Computed values

Within r²SCAN, BiCuO3 [Pnma] (at 300 K) is found to have a median mean free path (MFP) of heat-conducting phonons of 32 nm, a median heat-carrier speed of 2.0 km s⁻¹ and a τ_median of heat-conducting phonons of 18 ps.

Within r2SCAN + SOC, holes in Ba2YTaO6 [I4/m] is found to have a Seebeck coefficient at 600 K and a carrier concentration of 1e+18 cm⁻³ of 837 μV K⁻¹, a Seebeck coefficient at 600 K and a carrier concentration of 1e+19 cm⁻³ of 638 μV K⁻¹, a Seebeck coefficient at 600 K and a carrier concentration of 1e+20 cm⁻³ of 440 μV K⁻¹ and a Seebeck coefficient at 600 K and a carrier concentration of 1e+21 cm⁻³ of 242 μV K⁻¹.

Within r2SCAN+U, mcconnellite (cuprous chromite) (at T = 300 K) is found to have a median mean free path (MFP) of heat-conducting phonons of 130 nm, a median heat-carrier speed of 3.9 km s⁻¹ and a τ_median of heat-conducting phonons of 26 ps.

C2 Co1 Sc1 [P4/nmm] was studied in r2SCAN + SOC (remark: The undoped crystal's own electrons and holes change the coefficient by 10 μV/K or more up to 10²⁰ per cm³ at 300 K, up to 10²¹ at 600 K and up to 10²¹ at 900 K, and the second set's often at heavier doping and lower temperature too. Those values, of which some even have their sign reversed, hang on the overlap, and on giving electrons and holes the same relaxation time. r2SCAN can close a real gap), where its undoped a-axis Seebeck coefficient at room temperature equals -7 μV K⁻¹, its undoped a-axis Seebeck coefficient at 600 K equals -5 μV K⁻¹, its undoped a-axis Seebeck coefficient at 900 K equals -1 μV K⁻¹, its Seebeck coefficient along c at zero doping and T = 300 K equals -12 μV K⁻¹, its Seebeck coefficient along c at zero doping and T = 600 K equals -22 μV K⁻¹ and its Seebeck coefficient along c at zero doping and T = 900 K equals -29 μV K⁻¹.